Compound  Space group  System  Functional  Remark  Result
Cl-capped Si(111) with Cl bonded 1:1 to the top-layer Si atoms  -  surface Si atom (bonded to Cl and 2 Si, and to O of the adsorbate; 1.8 Å below the adsorbate-free surface's top heavy atom) beside reacted H2O2 (split into H2O (with no bond to the surface) and O (on Si)), coverage 0.87 per nm²  PBEsol ΔSCF on r2SCAN+rVV10 geometries  other products may be lower  BE(Si 2p3/2) relative to E_vac of the surface prior to adsorption (single-line experimental calibration) 106.37 eV; XPS chemical shift of Si 2p3/2 from the substrate component 1.24 eV
tin dioxide  P42/mnm  rutile-type structure, in tension along [100], other stresses relaxed  r2SCAN  -  separation of the tin–oxygen neighbours most extended by the load at 0% applied tensile strain 2.060 angstrom; separation of the tin–oxygen neighbours most extended by the load at 1% applied tensile strain 2.065 angstrom; separation of the tin–oxygen neighbours most extended by the load at 2.5% applied tensile strain 2.072 angstrom; separation of the tin–oxygen neighbours most extended by the load at 5% applied tensile strain 2.086 angstrom; separation of the tin–oxygen neighbours most extended by the load at 7.5% applied tensile strain 2.105 angstrom; separation of the tin–oxygen neighbours most extended by the load at 10% applied tensile strain 2.126 angstrom